Crystal	Symmetry	System	Functional	Volume [Å³/atom]
BaCaTi2O6	Imm2	-1% biaxial strain in the (100) plane	CHGNet 0.3.0 (machine-learned potential)	12.8